DFT results

Formula & Case & Method & Remark & Result \\
\hline
tetragonal BaTiO$_{3}$ with Al replacing Ti at the 180° domain wall on (100) & a and b locked to those of SrTiO$_{3}$, defect with q = -1 at (0.5, 0.5, 0.5) (non-polar parent cell, fractional), A$_{wall}$ = 65 Å² per defect & r²SCAN+rVV10 & - & min. Al bond length (most stable DW site) 1.88 Å; Bader charge of Al at its most stable site at the domain wall 2.58 e; d$_{min}$(Al) in the preferred domain 1.86 Å; Q$_{B}$(Al), lower-energy domain 2.58 e \\
Al in place of Hf paired with a vacancy of O at the 180° domain wall on (100) in polar orthorhombic (Pca21) HfO2 & with the tetragonal pattern reversed and the polar layers in register, charge +1, defect at (0, 0, 0) and (-0.25, -0.25, -0.25) of the non-polar parent's cell, 3-fold O site, one defect per 51 Å² of wall & r²SCAN+rVV10 & the defect changes its form as the wall passes & d$_{min}$(Al) in the preferred domain 1.80 Å; Q$_{B}$(Al), lower-energy domain 2.58 e \\
Al_Zr–V_O pair at the 180° (010) DW in polar o-phase ZrO$_{2}$ (Pca2_1) & X$_{2}$^- mode changes sign across the DW, polar layers unshifted (locally Pbca), q = +1, pair at (0, 0, 0) and (0.25, -0.25, -0.25) in the nonpolar reference cell, O_3c site, 1 pair/54 Å² of DW & r²SCAN+rVV10 & - & min. Al bond length (most stable DW site) 1.90 Å; Bader charge of Al at its most stable site at the domain wall 2.59 e; d$_{min}$(Al) in the preferred domain 1.90 Å; Q$_{B}$(Al), lower-energy domain 2.59 e \\
Al_Hf–V_O pair at the 180° (010) DW in polar o-phase Hf$_{0.5}$Zr$_{0.5}$O$_{2}$ (Pca2_1) & tetragonal distortion pattern retained, polar layers in registry, alternating cation planes along [001], q = +1, defect pair at fractional coordinates (0, 0, 0) and (-0.25, -0.25, 0.25) of the nonpolar parent, 3-coordinate O site, 53 Å² of wall per pair & r²SCAN+rVV10 & - & min. Al bond length (most stable DW site) 1.80 Å; Bader charge of Al at its most stable site at the domain wall 2.58 e; d$_{min}$(Al) in the preferred domain 1.81 Å; Q$_{B}$(Al), lower-energy domain 2.59 e \\
Al in place of Zn at the 180° domain wall on (21-30) in wurtzite ZnO & an IDB* with a kink every 2½ cells, whose step moves those kinks, charge +1, one defect per 89 Å² of wall & r²SCAN+rVV10 & - & min. Al bond length (most stable DW site) 1.78 Å; Bader charge of Al at its most stable site at the domain wall 2.56 e; d$_{min}$(Al) in the preferred domain 1.79 Å; Q$_{B}$(Al), lower-energy domain 2.56 e \\
aluminum impurity occupying the titanium site at a head-to-tail 90° domain wall parallel to (101) in the tetragonal phase of PbTiO$_{3}$ & charge: -1, defect position (nonpolar parent cell): (0.5, 0.5, 0.5), domain-wall area per defect: 89 Å² & r²SCAN+rVV10 & - & min. Al bond length (most stable DW site) 1.83 Å; Bader charge of Al at its most stable site at the domain wall 2.59 e; d$_{min}$(Al) in the preferred domain 1.80 Å; Q$_{B}$(Al), lower-energy domain 2.59 e \\